Simulation summary

Task: estimate the r2SCAN + SOC result for monoclinic AuScAs2O7 (C2, no. 5).
Answer: valence-band spin splitting 99 meV, conduction-band spin splitting 0.00 meV and conduction-band spin-splitting coefficient α 0.08 eV Å

Q: What does DFT-r2SCAN give for hexagonal HoGa3 (P63/mmc, no. 194)?
A: The ε2^inter(3 eV) is 15 and the ε2^inter(5 eV) is 7.2.

Task: estimate the DFT-r2SCAN result for tetragonal Sr2Pt4BiAs3 (P-4m2, no. 115).
Answer: electric field gradient Vzz at Sr 1.50 ×10²¹ V/m², Sr quadrupolar asymmetry parameter ηQ 0.05, Sr quadrupolar coupling constant CQ (absolute value) 11.1 MHz, highest ν_NQR(Sr) 1.85 MHz, electric field gradient Vzz at Bi -40.3 ×10²¹ V/m² and Bi quadrupolar asymmetry parameter ηQ 0.00

Q: What does r2SCAN+rVV10 give for monoclinic Sr2SnS4 (P21/c, no. 14)?
A: The me* (DOS) is 0.42 m_e, the CB effective density of states at room temperature is 6.8e+18 cm^-3, the gap to the next-higher conduction band is 0.28 eV, the effective hole mass is 8.5 m_e, the density-of-states mass md* for holes is 8.9 m_e and the Nv at room temperature is 6.7e+20 cm^-3.